DFT results

- CaGa2O(BO3)2 (R32): r²SCAN calculated band-gap energy 4.57 eV
- CsScS2O8 (P-3m1): r²SCAN formation energy per atom -2.22 eV/atom; vs experimental value: CsScS2O8 (trigonal, anhydrous alum type, P321): formation enthalpy -619.4 kcal/mol (298 K, solution calorimetry)
- LiIrSn2 (Fm-3m): GGA-PBE formation energy per atom -0.27 eV/atom
- In2HgTe4 (I-42m): HSE calculated minimum direct band gap 1.18 eV; vs experimental value: band gap 0.9 eV (defect stannite, single crystal, 300 K, direct, E perpendicular to c, electroreflectance)